Simulation summary

| Formula | Symmetry | System | Theory | Remark | Result |
|---|---|---|---|---|---|
| RhNiAl2 | Fm-3m | (110) surface, 12.4 Å film | HSE06 | - | work function 4.92 eV |
| W₂Ca₃N₆ | - | (101) slab, slab thickness of about 8 Å, indexed in the ordered cell, N atoms nearest the surface replaced with As | HSE06 | - | electron affinity 4.10 eV |
| CoPdNi3 | R3m | (11-20) surface, 5.1 Å film | r2SCAN | - | magnetic moment 0.93 μB/atom |
| ordered In₀.₂Al₀.₈As₀.₆Sb₀.₄ | No. 8 | - | MS-B86bl | doubtful: it includes the strain energy of another functional's geometry | formation energy -0.33 eV/atom |
| y-Y₂Si₂O₇ | - | Se replacing O (site 5 of 5), site fraction 1/28 | HSE06 | - | substitution energy 4.82 eV |
| In₃La₉O₂ | No. 164 | neutral native In interstitial, 28-atom cell, μ_i = μ_i(pure element) | PBEsol | - | formation energy 1.77 eV |
| BiLuO₄(001) | No. 13 | slab thickness = 8.1 Å | SevenNet-l3i5 (machine-learned potential) | doubtful | surface energy 0.91 J/m2 |
| ordered NaInAs₀.₂₅P₀.₇₅ | No. 1 | - | r2SCAN | - | transverse speed of sound in a polycrystal 2.063 km/s; elastic Debye temperature 232.5 K |